DFT results

Calculations on a neutral silicon-site vacancy (site 5 of 5) in ordered PbGe2.5Si2.5 (No. 156) (36-atom simulation cell) with r2SCAN yield a density of states within about 0.4 eV of the Fermi level of 0.187 states/eV per atom. With PBE, we obtain for a neutral Sn-on-Ge antisite (site 2 of 4) in SnSiGe2 (P1) (32-atom cell, from the pure elements) a formation energy of 0.33 eV. Calculations on the (11-20) surface of InGaAlN3 (No. 156) (6.5 Å thick film) with vdW-DF2 yield an electron affinity of 4.52 eV. Calculations on a sheet of InSbTe3 (No. 160) (1-layer-thick film) with PBE+D3(BJ) yield a mean distance to the nearest neighbour of 2.967 Å, a height between the outermost atoms of 7.125 Å and a lattice constant a of 4.236 Å. With PBE0@PBE, we obtain for the (11-20) surface of ZrSiC2 (No. 160) (9.9 Å thick film) a theoretical smallest direct gap of 2.309 eV. With PBE, we obtain for a (001) film of CoPt (~9 Å thick ({10-10} of the parent hexagonal lattice), outermost Pt replaced by Si) a work function of 5.00 eV. Calculations on the (100) surface of Ga2Al3As5 (I-4m2) (4.1 Å film) with PBE+D3(BJ) yield a theoretical smallest direct gap of 1.917 eV. With HSE06, we obtain for a sheet of PbSnS3 a theoretical band gap of 0.31 eV. Calculations on Hf2SnGeSi2N8 (Pm) with PBEsol (remark: doubtful) yield a formation energy of -0.84 eV/atom. With PBE, we obtain for the (110) surface of SnTiO4 (No. 109) (7.1 Å thick film) a theoretical band gap of 2.28 eV. Calculations on NbVAs4 (No. 8) with PET-OMat-S (machine-learned potential) yield a bulk modulus of 109 GPa. With r²SCAN+rVV10, we obtain for a sheet of rhombohedral chromium(III) chloride (No. 148) (2-layer) an electron affinity of 4.93 eV.